{"compound": "Mo2SSe2Te", "space_group": "P3m1", "method": "MACE-MPA-0+D3(BJ) (machine-learned potential)", "volume [Å³/atom]": 21}
{"compound": "BiSbSe₂Te", "system": "2D sheet", "method": "GGA-PBEsol", "remark": "without LO-TO splitting", "highest zone-center phonon frequency [cm-1]": 189}